VN (#187), W impurity, rich conditions defined by equilibrium with the elemental solids or by vacancy formation energies falling to zero, other intermetallic or compound phases disregarded
functional: DFT (r2SCAN)
remark: this method missed its lab check
activation energy for V-vacancy-mediated diffusion at equilibrium under V-rich conditions, referenced to the most stable site: 7.97 eV
equilibrium Ea for V-vacancy-assisted diffusion from the ground-state site, N-rich: 5.26 eV

4H-SiC, O_C–P_Si center, 4H polytype, charge +2, spin 1/2, on the hexagonal site of C and the quasi-cubic site of Si, about Cs symmetry, nucleus: Si with 4 C at 1.86 to 1.91 Å, 2.9 Å from the atom with the most spin, mean of 2 alike
functional: PBEsol on HSE06 geometries
spin-up minus spin-down electron count in the atom's Voronoi cell: 0.029 electrons